First-principles data

Formula  Symmetry  Case  Theory  Result  expt.
BaScGa  P4/nmm  -  DFT-r2SCAN  ε_1 at 633 nm 1.9; imaginary part of the dielectric function at 633 nm 18  -
trigonal PbSnTeO₆  P-31c  119Sn Mössbauer parameters  DFT-r2SCAN  Sn isomer shift relative to CaSnO₃ or SnO₂ 0.17 mm/s; QS(Sn) -0.51 mm/s; zz component of the Sn electric-field-gradient tensor in its principal axis system 6.21 ×10²¹ V/m²; η_Q(Sn) 0.00  -
monoclinic In₅Sn₄Bi₂  C2/m  -  DFT-r2SCAN  partial DOS of In 5s states at E_F per eV and In atom 0.11; partial DOS of In 5p states at E_F per eV and In atom 0.28; partial DOS of Sn 5s states at E_F per eV and Sn atom 0.085; partial DOS of Sn 5p states at E_F per eV and Sn atom 0.38; partial DOS of Bi 6s states at E_F per eV and Bi atom 0.035; partial DOS of Bi 6p states at E_F per eV and Bi atom 0.47  -
monoclinic TlCu₂BrCl₂  P2₁/m  -  r2SCAN + SOC  energy separation of the spin-split valence bands 0.00 meV; α (VB spin splitting) 0.00 eV Å; conduction band spin-splitting energy 0.00 meV; conduction-band spin-splitting constant α 0.00 eV Å  -
LaRuZn  P21/c  -  DFT-r2SCAN  mean Bader atomic volume of lanthanum 22.7 Å^3; mean Bader atomic volume of ruthenium 22.9 Å^3; mean Bader atomic volume of zinc 18.1 Å^3  -
tetragonal AgGaO₂  I-42d  -  DFT-r2SCAN  elastic stiffness C11 147 GPa; elastic stiffness C12 122 GPa; elastic stiffness C13 103 GPa; elastic stiffness C33 112 GPa; elastic stiffness C44 10.2 GPa; elastic stiffness C66 36.8 GPa  -
beta-Li₃VO₄  -  -  DFT-r2SCAN  elastic stiffness C44 35.5 GPa; elastic stiffness C55 41.7 GPa; elastic stiffness C66 35.2 GPa  -
monoclinic Zr₂NiGe  P2₁/m  -  DFT-r2SCAN  minimum Ni–Ge interatomic distance 2.45 Å; minimum Zr–Ni interatomic distance 2.65 Å  -
CaIrO3-type Al₂O₃  Cmcm  -  DFT-HSE06  calculated band-gap energy 6.49 eV  Al2O3 (phase not stated): band gap = 8.8 eV
cubic Na₂HgPb  F-43m  -  DFT-r2SCAN  ε_2^inter(3 eV) 13; ε_2^inter(5 eV) 2.8  -
tetragonal Na₅At₄Cl  I4/mmm  -  r2SCAN shifted to the HSE06 gap + SOC  refractive index at 589 nm (E ⊥ c) 2.05; index of refraction along c at a wavelength of 589 nm 2.04  -
tetragonal Rh₂MnSi  P4/mmm  -  DFT-r2SCAN  mean interband ε″ (800–2500 nm) 29  -